Formula; Case; Method; Remark; log10 of the reactive sticking coefficient at 300 °C, neglecting site blocking by the layer
the reaction H2O* → OH* + H* on Mo(321) precovered with 1.2 PhEt per nm²; 1.67 nm² cell, PhEt: ethylbenzene; harmonic transition-state theory on optB88-vdW//rev-vdW-DF2; "the same calculation in rev-vdW-DF2 missed its lab check on clean surfaces' barriers; any barrier to entering the layer is left out"; 0.0